Crystal, Symmetry, Case, Theory, Remark, Average electron effective mass [m₀]
Sn3S4Se2, Cm, -2.25% biaxial strain in the (001) plane, PBE+D3(BJ), doubtful, 0.32